DFT results

DFT (PBEsol) gives ZrCoMnSi2 (I-4m2) a bulk modulus B of 186 GPa.

MACE-MPA-0 (machine-learned potential) predicts that Mg2TiPN4 (Fmm2) has a bulk modulus B of 139 GPa.

PET-MAD-S 1.6+D3(BJ) (machine-learned potential) predicts that C6F6 (P21/c) has a bulk modulus B of 9 GPa.

DFT (r2SCAN) gives MgHgSeTe (Pmn21) a bulk modulus B of 43 GPa.

PET-OMat-S (machine-learned potential) gives Ga3Rh2Fe (P4/mmm) (in the unit cell of FeRh2Al3) a bulk modulus B of 209 GPa.

PET-MAD-S 1.6+D3(BJ) (machine-learned potential) gives Cd2Be2Se3Te (C2) a bulk modulus B of 59 GPa.

vdW-DF-C09 predicts that TlIrNbLi (F-43m) (in the unit cell of LiNbIrAl) has a bulk modulus B of 277 GPa.

MACE-MPA-0 (machine-learned potential) gives In4AuAg (Ama2) a bulk modulus B of 42 GPa.

PET-OMat-S (machine-learned potential) predicts that Ga2Al2Sb3As (P3m1) has a bulk modulus B of 49 GPa.

SevenNet-0 (machine-learned potential) predicts that Sc6RuSe2 (P-62m) has a bulk modulus B of 81 GPa.

DFT (r2SCAN) predicts that NbTa4CrSi6 (P2/m) has a bulk modulus B of 143 GPa.

DFT (PBEsol) predicts that Sn6AgPt (R-3) has a bulk modulus B of 65 GPa.

DFT (PBEsol) predicts that Pd2Ge (I4/mmm) has a bulk modulus B of 162 GPa.

SevenNet-0 (machine-learned potential) gives NiCo9Ta2 (P4/mmm) a bulk modulus B of 207 GPa.

SevenNet-0 (machine-learned potential) gives Al2Cd3Sr (P6/mmm) (in the unit cell of SrAg3Al2) a bulk modulus B of 94 GPa.

DFT (r2SCAN) gives germanium diselenide (P3121) (remark: doubtful: the cell is unstable against strain in DFT) a bulk modulus B of 26 GPa.